First-principles data

Formula	System	Method	Remark	Si 2p core-level shift relative to the same atom in the defect-free structure [eV]
HfO$_2$/SiO$_2$/Si$_{0.75}$Ge$_{0.25}$(001) (channel strained to Si)	Si atom (bonded to 3 Si at 2.34 to 2.35 Å and 1 Ge at 2.41 Å; 2.4 Å from the defect's centre; 6.0 Å into the Si0.75Ge0.25 from the Si0.75Ge0.25/SiO2 interface at the channel's lower face) at interstitial H (charge -1; 7.5 Å into the Si0.75Ge0.25 from the Si0.75Ge0.25/SiO2 interface at the channel's lower face) in a stack	HSE06 ΔSCF	atoms' shifts narrowly missed their lab check; one small model of the interface; the alloy is an ordered stand-in; the frozen core made Si's shifts 12% too large in test molecules	-0.31